Calculated properties

RbCuTe in P4/nmm, Zn substituting for Cu, under +1% of biaxial strain in the (001) plane, 1 in 8
functional: DFT-PBEsol
remark: doubtful: it includes the strain energy of another functional's geometry
substitutional energy: 0.08 eV

SnGe5 in P3m1, No. 156, Mn at the Sn position, 1-in-4 replacement
functional: DFT (LDA)
substitutional energy: 1.71 eV